{"compound": "monoclinic hafnium dioxide", "space_group": "P21/c", "system": "Rh interstitial, in the q = +3 charge state", "method": "r2SCAN", "remark": "such values missed their lab check", "oxygen 1s initial-state chemical shift in binding energy, referenced to the perfect lattice and averaged over the 2 atoms in the lower-valued of 2 distinct sets lying 2.0 Å from the centre of the defect [eV]": 1.46, "initial-state O 1s core-level binding energy shift relative to the pristine crystal, averaged over 2 atoms at 2.0 Å from the defect center (higher value of 2 inequivalent site types at that distance) [eV]": 1.64, "ΔEB(O 1s) relative to the perfect crystal (initial state, mean of 2 atoms 2.2 Å from the defect centre) [eV]": 1.30, "ΔEB(O 1s) relative to the perfect crystal (initial state, mean of 2 atoms 3.1 Å from the defect centre) [eV]": 0.47, "O 1s initial-state CLS (binding-energy scale, perfect-crystal reference) of one atom at a distance of 3.4 Å from the defect centre [eV]": 0.47, "ΔEB(O 1s) relative to the perfect crystal (initial state, mean of 2 atoms 4.1 Å from the defect centre) [eV]": 0.86}
{"compound": "HfZrO4", "space_group": "Pc", "system": "F on O's site next to a vacancy of O, polar orthorhombic phase, Hf and Zr in alternate (001) planes, charge -3, on the O site with 2 Hf at 2.04 to 2.13 Å and 1 Zr at 2.17 Å and the O site with 2 Zr at 2.04 to 2.16 Å and 1 Hf at 2.13 Å", "method": "r2SCAN", "remark": "such values missed their lab check", "O 1s initial-state CLS (binding-energy scale, perfect-crystal reference) of one atom at a distance of 2.1 Å from the defect centre [eV]": 0.07, "O 1s initial-state CLS (binding-energy scale, perfect-crystal reference) of one atom at a distance of 2.3 Å from the defect centre [eV]": -0.75, "O 1s initial-state CLS (binding-energy scale, perfect-crystal reference) of one atom at a distance of 3.2 Å from the defect centre [eV]": -0.41, "O 1s initial-state CLS (binding-energy scale, perfect-crystal reference) of one atom at a distance of 3.3 Å from the defect centre [eV]": -0.78, "O 1s initial-state CLS (binding-energy scale, perfect-crystal reference) of one atom at a distance of 3.4 Å from the defect centre [eV]": -0.68, "ΔEB(O 1s) relative to the perfect crystal (initial state, mean of 2 atoms 3.5 Å from the defect centre) [eV]": -0.32}
{"compound": "bixbyite In2O3", "space_group": "Ia-3", "system": "vacancy of O, charge 0", "method": "r2SCAN", "remark": "such values missed their lab check; this charge is never the stable one in HSE06", "ΔEB(O 1s) relative to the perfect crystal (initial state, mean of 3 atoms 2.7 Å from the defect centre) [eV]": 0.36, "O 1s initial-state CLS (binding-energy scale, perfect-crystal reference) of one atom at a distance of 2.8 Å from the defect centre [eV]": 0.31, "O 1s initial-state CLS (binding-energy scale, perfect-crystal reference) of one atom at a distance of 2.9 Å from the defect centre [eV]": 0.17, "oxygen 1s initial-state chemical shift in binding energy, referenced to the perfect lattice and averaged over the 2 atoms in the lower-valued of 2 distinct sets lying 3.3 Å from the centre of the defect [eV]": 0.08, "initial-state O 1s core-level binding energy shift relative to the pristine crystal, averaged over 2 atoms at 3.3 Å from the defect center (higher value of 2 inequivalent site types at that distance) [eV]": 0.11, "initial-state O 1s BE shift vs. pristine bulk (one atom at 3.6 Å from the defect center, lower-valued of 2 distinct environments there) [eV]": 0.01}
{"compound": "baddeleyite (zirconium oxide)", "system": "C interstitial, in the q = +4 charge state", "method": "r2SCAN", "remark": "such values missed their lab check", "oxygen 1s initial-state chemical shift in binding energy, referenced to the perfect lattice and averaged over the 2 atoms in the lower-valued of 2 distinct sets lying 1.3 Å from the centre of the defect [eV]": 3.52, "O 1s BE shift vs. defect-free bulk in the initial-state approximation (single atom 1.3 Å from the defect centre, higher-valued of 2 environments at this distance) [eV]": 3.56, "O 1s initial-state CLS (binding-energy scale, perfect-crystal reference) of one atom at a distance of 2.6 Å from the defect centre [eV]": 0.75, "initial-state O 1s core-level binding energy shift relative to pristine bulk for an atom 2.9 Å from the defect center (3rd highest value among 3 inequivalent site types at that distance) [eV]": 0.46, "initial-state O 1s core-level shift (ΔBE) from pristine bulk for one atom in the shell 2.9 Å from the defect center, ranked 2nd of the shell's 3 site classes by decreasing value [eV]": 0.70, "O 1s binding energy shift from the defect-free crystal in the initial-state approximation, for one atom 2.9 Å from the defect centre (highest value of 3 site types at this distance) [eV]": 0.76}
{"compound": "α-aluminium oxide", "system": "P substituting for Al, in the q = 0 charge state", "method": "r2SCAN", "remark": "such values missed their lab check", "ΔEB(O 1s) relative to the perfect crystal (initial state, mean of 3 atoms 1.7 Å from the defect centre) [eV]": 1.21, "ΔEB(O 1s) relative to the perfect crystal (initial state, mean of 3 atoms 2.4 Å from the defect centre) [eV]": -0.87, "ΔEB(O 1s) relative to the perfect crystal (initial state, mean of 3 atoms 3.1 Å from the defect centre) [eV]": 0.13}
{"compound": "α-beryllia", "system": "F substituting for O complexed with the H interstitial, in the q = 0 charge state", "method": "r2SCAN", "remark": "such values missed their lab check", "ΔEB(O 1s) relative to the perfect crystal (initial state, mean of 4 atoms 2.6 Å from the defect centre) [eV]": -0.16, "O 1s initial-state CLS (binding-energy scale, perfect-crystal reference) of one atom at a distance of 2.7 Å from the defect centre [eV]": 0.24, "ΔEB(O 1s) relative to the perfect crystal (initial state, mean of 2 atoms 3.0 Å from the defect centre) [eV]": 0.02, "O 1s initial-state CLS (binding-energy scale, perfect-crystal reference) of one atom at a distance of 3.2 Å from the defect centre [eV]": -0.14, "O 1s initial-state CLS (binding-energy scale, perfect-crystal reference) of one atom at a distance of 3.5 Å from the defect centre [eV]": -0.01}
{"compound": "IGZO (InGaZnO4)", "space_group": "P2/m", "system": "F interstitial, row-ordered Ga/Zn, charge state -1", "method": "r2SCAN", "remark": "such values missed their lab check", "ΔEB(O 1s) relative to the perfect crystal (initial state, mean of 3 atoms 4.9 Å from the defect centre) [eV]": -0.53}
{"compound": "wurtzite zinc(II) oxide", "space_group": "P63mc", "system": "Li substituting for Zn complexed with Sn substituting for Zn, in the q = +1 charge state", "method": "r2SCAN", "remark": "such values missed their lab check", "O 1s initial-state CLS (binding-energy scale, perfect-crystal reference) of one atom at a distance of 1.4 Å from the defect centre [eV]": 0.57, "O 1s initial-state CLS (binding-energy scale, perfect-crystal reference) of one atom at a distance of 1.5 Å from the defect centre [eV]": 0.24, "ΔEB(O 1s) relative to the perfect crystal (initial state, mean of 2 atoms 2.8 Å from the defect centre) [eV]": 0.97, "ΔEB(O 1s) relative to the perfect crystal (initial state, mean of 2 atoms 3.0 Å from the defect centre) [eV]": -0.39, "O 1s initial-state CLS (binding-energy scale, perfect-crystal reference) of one atom at a distance of 3.4 Å from the defect centre [eV]": 0.99, "O 1s initial-state CLS (binding-energy scale, perfect-crystal reference) of one atom at a distance of 5.0 Å from the defect centre [eV]": 0.57}
{"compound": "alpha-quartz SiO2", "space_group": "P3221", "system": "vacancy of O next to a vacancy of Si, charge -2", "method": "r2SCAN", "remark": "such values missed their lab check", "O 1s initial-state CLS (binding-energy scale, perfect-crystal reference) of one atom at a distance of 6.0 Å from the defect centre [eV]": -0.70}
{"compound": "β-Ga2O3", "space_group": "C2/m", "system": "F on O's site next to S on O's site, charge +1, on the O site with 3 Ga at 1.84 to 1.94 Å", "method": "r2SCAN", "remark": "such values missed their lab check", "O 1s BE shift vs. defect-free bulk in the initial-state approximation (single atom 3.5 Å from the defect centre, higher-valued of 2 environments at this distance) [eV]": 0.62, "ΔEB(O 1s) relative to the perfect crystal (initial state, mean of 2 atoms 3.6 Å from the defect centre) [eV]": 0.44, "O 1s initial-state CLS (binding-energy scale, perfect-crystal reference) of one atom at a distance of 4.1 Å from the defect centre [eV]": 0.39}